## Ni$_{2}$Pd$_{6}$B (Pmmm, orthorhombic)
DFT (r2SCAN) results
remark: the magnetic order is undecided
total magnetic moment per atom: 0.00 μB/atom